Q: What does DFT (PBEsol) give for the (100) face of Au3Ag8 (space group #12) (13.1 Å film)?
A: The near-Fermi-level density of states (DOS, window half-width ≈ 0.2 eV) is 0.286 states/eV per atom.

Task: estimate the DFT (r2SCAN) result for Cu(Ge) in Ba5SnGe2 (space group #69) (1 in 8).
Answer: near-Fermi-level density of states (DOS, window half-width ≈ 0.4 eV) 0.450 states/eV per atom, spin polarization around the Fermi energy 17.11 % and maximum spin magnetic moment on a single atom 0.034 μB

Task: estimate the DFT (PBEsol) result for Ba2Sr6Mg (space group #71).
Answer: V/N 49 A^3/atom

Q: What does DFT (r2SCAN) give for the (110) face of ordered Hf0.5Ti1.5Ga (space group #26) (9.5 Å film)?
A: The γ_surf is 2.1 J/m².

Task: estimate the hybrid DFT (HSE06) result for CsPdBr3 (space group C2/c) (remark: doubtful: it includes the strain energy of another functional's geometry).
Answer: E_form -1.2 eV atom⁻¹

Q: What does SevenNet-0 (machine-learned potential) give for neutral Sc(Zr) in Sc2Zr2Ag (space group #139) (25-atom cell, from the pure elements)?
A: The formation enthalpy is 0.0 eV.

Q: What does DFT (PBEsol) give for Mg2Hg4MnZnTe8 (space group #121) (remark: doubtful: the gap is so narrow that the bands may be inverted)?
A: The harmonic mean of the directional hole effective masses is 0.067 m0.

Task: estimate the hybrid DFT (HSE06) result for lithium hexafluorotitanate (space group #162) (remark: doubtful).
Answer: harmonic mean of the directional hole effective masses 2.221 m0

Q: What does DFT (r2SCAN) give for Fe(Cu) in Pt7Cu2 (space group #162) (1 in 6)?
A: The cell length a is 4.742 angstrom, the lattice parameter c is 6.755 angstrom, the average bond length at the dopant site (12 nearest neighbors) is 2.714 angstrom and the ΔV_atom/V_atom is 0.255 %.

Task: estimate the PBEsol+D3(BJ) result for Sr2B4SnPbS12 (space group P-1) (remark: doubtful).
Answer: CBM effective mass 0.80 m0

Task: estimate the hybrid DFT (HSE06) result for NbRhNi (space group #38).
Answer: near-Fermi-level density of states (DOS, window half-width ≈ 0.4 eV) 0.404 states/eV per atom

Task: estimate the DFT (r2SCAN) result for the (100) face of Z-phase TaCrN (space group #129) (4.5 Å film) (remark: doubtful).
Answer: near-Fermi-level density of states (DOS, window half-width ≈ 0.2 eV) 0.507 states/eV per atom, spin polarization around the Fermi energy 36.70 % and maximum spin magnetic moment on a single atom 2.758 μB